vdW-DF-cx run on Sb2OSe2 (space group C2/m) finished: crystal density = 5.98 g/cm3, decomposition energy (negative if stable) = 10 meV atom⁻¹
r2SCAN meta-GGA run on KTa(PO₄)₂ (space group C2/m, No. 12) finished: crystal density = 3.78 g/cm3, decomposition energy (negative if stable) = -6 meV atom⁻¹, E_coh per atom = 5.86 eV/atom